Simulation summary

Formula	Symmetry	Method	Remark	Enthalpy of formation [eV/atom]
SiGe3	I-42d	hybrid DFT (HSE06)	-	0.01
Rb3InP2	Ibam	r2SCAN+D4+SOC	-	-0.48
RhAlCl6	C2	vdW-DF3-opt2	doubtful: it includes the strain energy of another functional's geometry	-1.30
TiFeIrZn	F-43m	r2SCAN+rVV10	doubtful	-0.39
MgIr2In	P4/mmm	DFT (LDA)	-	-0.26
Mg2Cd2HgSe5	Imm2	vdW-DF3-opt2	-	-0.76
Hg5MgSe2Te4	P3m1	DFT-PBEsol	-	-0.27
Sr2SeF2	I4/mmm	hybrid DFT (HSE06)	-	-3.30
NiGaF6	R-3	DFT-PBEsol	doubtful	-2.04
CaMg3H4N4	P2	DFT (r2SCAN)	-	-0.74
Ca3Pt4Zn	I4/mmm	DFT-PBEsol	-	-0.63
AgInS2O8	C2/m	optB86b-vdW	doubtful: it includes the strain energy of another functional's geometry	-1.40
NbTa2	Fd-3m	DFT (LDA)	-	0.17
BaLiN	I4mm	SevenNet-l3i5 (machine-learned potential)	-	0.10
Y3FeNi2	P4/mmm	MACE-MPA-0 (machine-learned potential)	-	-0.18
BaZnAgGe2	I-4m2	DFT-PBEsol	-	-0.41
LaCaPtAl	R3m	DFT-PBEsol	-	-0.62
VCr3SeS5	P1	DFT (r2SCAN)	not the ground state	-1.09
NbRu3	I4/mmm	LAK	doubtful: it includes the strain energy of another functional's geometry	-0.08
Mn3Mg2STe4	R3m	DFT-PBEsol	not the ground state	-0.31
ZnCdSSe	Cm	DFT-PBEsol	-	-0.66
Ca2SnS3	P-3m1	DFT (r2SCAN)	-	-1.74
AgInSn	R-3m	DFT-PBEsol	-	0.04
BaSrFe2Rh2P4	C222	rev-vdW-DF2	-	-0.92